Calculations on NbVRh4Sn2 in Cmmm with RPA@PBEsol (remark: not the ground state; doubtful: it includes the strain energy of another functional's geometry) yield a mixing enthalpy with respect to I4/mmm VRh2Sn and I4/mmm NbRh2Sn of -5.359 meV/atom.